{"formula": "K2SrMnF6", "sg": "P21/c", "xc": "r2SCAN+U", "K-site Vzz [×10²¹ V/m²]": -1.27, "(Vxx − Vyy)/Vzz at the K site": 0.31, "size of the K NMR quadrupolar coupling CQ [MHz]": 1.85, "highest zero-field quadrupole resonance frequency of the K nuclei [MHz]": 0.942, "Sr-site Vzz [×10²¹ V/m²]": 1.35, "(Vxx − Vyy)/Vzz at the Sr site": 0.37}
{"formula": "Y2MgMnO6", "sg": "C2/m", "xc": "r2SCAN+U", "Y-site Vzz [×10²¹ V/m²]": -8.78, "(Vxx − Vyy)/Vzz at the Y site": 0.59, "Mg-site Vzz [×10²¹ V/m²]": 0.83, "(Vxx − Vyy)/Vzz at the Mg site": 0.76, "size of the Mg NMR quadrupolar coupling CQ [MHz]": 3.98, "highest zero-field quadrupole resonance frequency of the Mg nuclei [MHz]": 1.09}